First-principles data

With r2SCAN+D3(BJ), we obtain for Ti3Se4Te2 (space group C2/m, monoclinic) (on the lattice of Hf3Se4Te2) a D(E) averaged from about 0.2 eV below to about 0.2 eV above EF of 0.335 states/eV per atom.